{"formula": "GeSeS", "sg": "Pmm2", "xc": "r2SCAN+rVV10", "incompressibility [GPa]": 30}
{"formula": "triclinic C12H15N3O", "sg": "P-1", "xc": "r2SCAN+rVV10", "atomic volume [Å³/atom]": 9}